Computed values

AgCu$_4$(AsO$_4$)$_3$ (space group #15), at T = 300 K | r2SCAN | median speed (heat carriers along the worst direction): 1.4 km/s | median lifetime (heat carriers along the worst direction): 9.3 ps
LiLa$_2$VO$_6$ (space group #2), at T = 600 K | r2SCAN | median speed (heat carriers along the best direction): 2.0 km/s | median lifetime (heat carriers along the best direction): 2.3 ps
CaGa$_2$S$_4$ (calcium gallium sulfide) (space group #66), at T = 600 K | r2SCAN | median speed (heat carriers along the best direction): 2.6 km/s | median lifetime (heat carriers along the best direction): 2.8 ps
BaNi$_2$V$_2$O$_8$ (barium nickel vanadate) (space group #148), at T = 600 K | r2SCAN+U | median speed (heat carriers along the worst direction): 1.9 km/s | median lifetime (heat carriers along the worst direction): 4.8 ps